diamond cubic Si (space group Fd-3m), Sb on Si's site next to a vacancy of Si, charge -2, spin 1/2, about D3d symmetry, nucleus: Si with 4 Si at 2.36 to 2.38 Å, 3.95 Å from the atom with the most spin, mean of 6 alike by HSE06 (remark: probably depends on the cell's size; sensitive to the k-mesh) -> Voronoi spin population of the atom 0.011 electrons, s-orbital spin population in the atom's PAW sphere 0.001 electrons, spin-up minus spin-down p occupation in the atom's PAW sphere 0.003 electrons, d contribution to the site's PAW-sphere spin magnetisation 0.001 electrons